Simulation summary

| Compound | Symmetry | System | measured | Theory | Remark | Result |
|---|---|---|---|---|---|---|
| wurtzite CdSe | P63mc | As substituting for Se, 1 in 18 | - | PBEsol | - | a-axis length 4.301 angstrom; length of lattice vector c 7.041 angstrom; average distance from the dopant site to its 4 nearest neighbors 2.571 angstrom; relative variation of the volume per atom -0.165 % |
| monoclinic LuZr | Cm | (010) face, 8.2-Å-thick slab | - | PBEsol | - | density of states within about 0.2 eV of the Fermi energy 1.315 states/eV per atom |
| MgIn5 | P-62m | (10-10) surface, 20.2 Å film | - | PBE | - | mean distance to the closest neighbouring atom 3.233 angstrom; distance between the top and bottom atomic planes of the slab 18.33 angstrom; shortest interatomic distance d_min 3.182 angstrom |
| hexagonal BaPtSb | P-6m2 | Pb substituting for Sb, 1 out of 8 | - | PET-OMat-S (machine-learned potential) | - | substitution energy 1.12 eV |
| wurtzite ZnS | P63mc | (11-20) surface, 7.6 Å film | ZnS (zincblende, F-43m): electron affinity 3.9 eV | HSE06@PBE | - | electron affinity χ 3.10 eV |
| MoTe₂ | - | sheet | - | WC | - | calculated E_gap 1.22 eV |
| trigonal Mg₃ZnSiGeO₈ | P3m1 | - | - | rigid-ion Morse (force field) | - | bulk modulus B 107 GPa |
| ScGaAl2P4 | P4/mmm | (110) surface, 10.3 Å film | - | LDA | doubtful: it includes the strain energy of another functional's geometry | surface energy 0.74 J m⁻² |